Calculations on the reaction Zr-O + HBr → Zr-Br + H-O of one molecule with one Zr-O bond in Zr2Al2O7 in the amorphous state (lowest found in a search over such bonds) with PBE0-D3(BJ) on r2SCAN+rVV10 geometries (remark: the same calculation in r2SCAN+rVV10 missed its lab check on reaction energies; a learned potential made the glass; the search is unsure in glasses with a metal; the attacked bond doesn't fully break) yield an E(product) − E(empty glass) − E(free molecule) of -0.66 eV.